DFT results

| Formula | Space group | System | Functional | Result | lab value |
|---|---|---|---|---|---|
| tetragonal CuHgInTe3 | I-42d | - | HSE06 | calculated direct band gap 0.59 eV; calculated band gap in the presence of spin-orbit coupling 0.32 eV | - |
| La2MgMoO6 | P-1 | - | HSE06 | calculated direct band gap 1.83 eV | - |
| tetragonal AgInMg2Te4 | I-42m | - | r2SCANh | calculated direct band gap 2.18 eV; density ρ 4.80 g/cm³; energy relative to the most stable decomposition products 6 meV atom⁻¹ | - |
| tetragonal ordered In0.75Ga0.25Sb | I-42m | - | HSE06 | calculated direct band gap 0.43 eV; calculated band gap in the presence of spin-orbit coupling 0.17 eV | - |
| cubic Ba2O6TeZn | Fm-3m | - | HSE06 | calculated direct band gap 2.71 eV | - |
| CsSrP | P4/nmm | - | HSE06 | calculated direct band gap 2.04 eV; calculated band gap in the presence of spin-orbit coupling 1.87 eV | - |
| La6MoO12 | R-3 | - | r²SCAN | calculated direct band gap 2.79 eV | - |
| Ga2Se5 | C2/m | - | HSE06 | calculated direct band gap 2.13 eV; calculated band gap in the presence of spin-orbit coupling 1.74 eV | - |
| orthorhombic Y2Mo3O12 | Pbcn | - | HSE06 | calculated direct band gap 5.54 eV; calculated band gap in the presence of spin-orbit coupling 5.47 eV | Y2Mo3O12 (phase not stated): optical gap = 4.1 eV (undoped, sol-gel sample, absorbs water, optical absorption) |
| orthorhombic GeTe4Zr | Cmc21 | - | HSE06 | calculated direct band gap 0.86 eV | - |
| orthorhombic AlInMgO4 | Cmcm | - | HSE06 | calculated direct band gap 3.92 eV; calculated band gap in the presence of spin-orbit coupling 3.76 eV | - |
| orthorhombic calcium hafnium oxide | - | non-spin-polarized | r²SCAN | calculated direct band gap 5.04 eV | - |
| tetragonal GaIn2P3 | I-4m2 | - | HSE06 | calculated direct band gap 1.59 eV; calculated band gap in the presence of spin-orbit coupling 1.55 eV | - |
| monoclinic FNbO4Zr | Cc | - | HSE06 | calculated direct band gap 4.77 eV | - |
| monoclinic Al2Ca4O11Si2 | C2 | - | HSE06 | calculated direct band gap 6.61 eV | - |
| tetragonal AgAlCd2O4 | I-42m | - | HSE06 | calculated direct band gap 1.78 eV | - |
| CaSb2S2F4 | I4/mmm | - | HSE06 | calculated direct band gap 2.43 eV | - |
| paralstonite Ba0.5Ca0.5CO3 | - | - | HSE06 | calculated direct band gap 6.13 eV; calculated band gap in the presence of spin-orbit coupling 6.13 eV; density ρ 3.66 g/cm³; energy relative to the most stable decomposition products 9 meV atom⁻¹ | density = 3.75 g/cm³ (paralstonite) |
| alpha-barium aluminum pentafluoride | - | - | HSE06 | calculated direct band gap 10.01 eV; calculated band gap in the presence of spin-orbit coupling 10.01 eV | - |
| Sn5W8O22 | P63/m | - | HSE06 | calculated direct band gap 2.46 eV; density ρ 8.26 g/cm³; energy relative to the most stable decomposition products -12 meV atom⁻¹ | - |
| monoclinic Ag8Bi7F32Ga | C2/m | - | r2SCAN0 | calculated direct band gap 4.94 eV; density ρ 6.94 g/cm³; energy relative to the most stable decomposition products 39 meV atom⁻¹ | - |
| monoclinic O6Si2Zr | C2/c | - | HSE06 | calculated direct band gap 6.88 eV | - |
| monoclinic Se4Sn5 | P21/c | - | HSE06 | calculated direct band gap 0.76 eV; calculated band gap in the presence of spin-orbit coupling 0.35 eV | - |
| cubic F6HfV | Fm-3m | - | HSE06 | calculated direct band gap 4.01 eV; calculated band gap in the presence of spin-orbit coupling 3.82 eV | - |